KHS2O7 [P21/c]; r2SCAN meta-GGA; calculated Eg: 6.33 eV
Y3Pd2Al7 [R-3m, #166]; r2SCAN meta-GGA; calculated Eg: 0.00 eV
C14H14Cl2FeN3O3 [P-1, #2]; HSE06 hybrid DFT; calculated Eg: 3.37 eV
PdSeS [P212121]; HSE06 hybrid DFT; calculated Eg: 0.81 eV; vs measured: PdSeS (PdS2 type): band gap = 0.65 eV